Computed values

Task: estimate the PBEsol+U result for KRbU2O6 (Fm-3m, No. 225).
Answer: max. Γ phonon freq. (computed cell) 807.3 cm^-1, maximum site-projected spin moment 0.868 μ_B and E_mix (ref. RbUO3 and KUO3, both Pm-3m) 0.441 meV/atom

Q: What does PET-MAD-S 1.6 (machine-learned potential) give for Sn5CdTeSe5 (Cm)?
A: The max. Γ phonon freq. (computed cell) is 160.7 cm^-1.